First-principles data

GaAl2P3 (space group No. 156) by revPBE+D3(BJ) -> electron effective mass 0.34 m_e